Simulation summary

We ran PBE0-D3(BJ)//ωB97X-D3(BJ) on gaseous VH4 (name: vanadium tetrahydride) (remark: not checked against measurements) and found that its vertical ionization energy is 9.49 eV, its first adiabatic ionization energy (cation relaxes to a rearranged structure) is 6.47 eV, its EA_vert is 2.18 eV, its adiabatic electron affinity is 2.50 eV and its vertical detachment energy of the anion is 2.70 eV.